First-principles data

crystal, symmetry, system, theory, remark, result
Mo36Si54O10 as a non-crystalline solid, -, "melt-quenched, static structure", r2SCAN + Kubo-Greenwood on PBEsol geometries, "this method missed its lab check on glasses; the true value may be far higher, owing to localization; glasses richer in Si come out far too low; its elements have begun to separate, so it may depend on the cell's size; a learned potential made the glass", electrical resistivity in the T → 0 limit 344 micro-ohm cm
elemental rhodium, Fm-3m, "random distribution of Cu on the Rh sublattice, defect-to-lattice-site ratio 12.0:100, frozen ions, orientationally averaged", PBEsol + Kubo-Greenwood, -, ρ_res 27.7 micro-ohm cm; concentration-normalised residual resistivity of the defects 2.3 μΩ cm per % of sites
amorphous Mo60Si15O25, -, "melt-quenched, atoms at rest", r2SCAN + Kubo-Greenwood on PBEsol geometries, this method missed its lab check on glasses; a learned potential made the glass, electrical resistivity in the T → 0 limit 243 micro-ohm cm
Ir, Fm-3m, "randomly placed Ru atoms on Ir sites, 5.8 per 100 lattice sites, atoms at rest, averaged over directions", LDA + Kubo-Greenwood on PBEsol geometries, "the extrapolation to zero broadening is over 20% unsure; spin-orbit coupling, which is left out, would probably raise it", ρ_res 0.86 micro-ohm cm; concentration-normalised residual resistivity of the defects 0.15 μΩ cm per % of sites
Sc2Al as a non-crystalline solid, -, "melt-quenched, static structure", r2SCAN + Kubo-Greenwood on PBEsol geometries, this method missed its lab check on glasses; a learned potential made the glass, electrical resistivity in the T → 0 limit 209 micro-ohm cm
nickel monoaluminide, Pm-3m, "random distribution of Cu on the Ni sublattice, 6.1 defects per 100 lattice sites, i.e. 12% of the Ni sublattice, static lattice, directionally averaged", r2SCAN + Kubo-Greenwood on PBEsol geometries, -, ρ_res 4.1 micro-ohm cm; concentration-normalised residual resistivity of the defects 0.67 μΩ cm per % of sites
Ir35Ti65 as a non-crystalline solid, -, "melt-quenched, static structure", r2SCAN + Kubo-Greenwood on PBEsol geometries, this method missed its lab check on glasses; a learned potential made the glass, electrical resistivity in the T → 0 limit 183 micro-ohm cm
Mo, Im-3m, "randomly placed Cu atoms on Mo sites, 6.0 per 100 lattice sites, atoms at rest, averaged over directions", LDA + Kubo-Greenwood on PBEsol geometries, -, ρ_res 33.1 micro-ohm cm; concentration-normalised residual resistivity of the defects 5.5 μΩ cm per % of sites
nickel disilicide, Fm-3m, "random distribution of Cl on the Si sublattice, 12.1 defects per 100 lattice sites, i.e. 18% of the Si sublattice, static lattice, directionally averaged", PBEsol + Kubo-Greenwood, "the lattice partly rebuilt itself on relaxing; a cell changed shape, which a film might not allow", ρ_res 208 micro-ohm cm; concentration-normalised residual resistivity of the defects 17 μΩ cm per % of sites
Ru36Si54N10 as a non-crystalline solid, -, "melt-quenched, static structure", r2SCAN + Kubo-Greenwood on PBEsol geometries, "this method missed its lab check on glasses; the true value may be far higher, owing to localization; glasses richer in Si come out far too low; quenched so fast that a real film may be bonded otherwise; a learned potential made the glass", electrical resistivity in the T → 0 limit 762 micro-ohm cm
cobalt monoaluminide, Pm-3m, "random distribution of interstitial carbon, concentration of 6.1 per 100 lattice sites, magnetic moments initialized parallel, no lattice vibrations, isotropic average, spin-up and spin-down channels conducting in parallel", LDA + Kubo-Greenwood on PBEsol geometries, not checked against measurements; spin mixing could raise it; functionals differ widely on it; not fully relaxed, ρ_res 129 micro-ohm cm; concentration-normalised residual resistivity of the defects 21 μΩ cm per % of sites
titanium disilicide, Fddd, "random distribution of Zr on the Ti sublattice, 24.8 defects per 100 lattice sites, i.e. 74% of the Ti sublattice, static lattice, directionally averaged", PBEsol + Kubo-Greenwood, "the extrapolation to zero broadening is over 20% unsure; unreliable and perhaps mostly an artifact, as the method gives even the perfect crystal a sizable resistivity", ρ_res 3.9 micro-ohm cm; concentration-normalised residual resistivity of the defects 0.16 μΩ cm per % of sites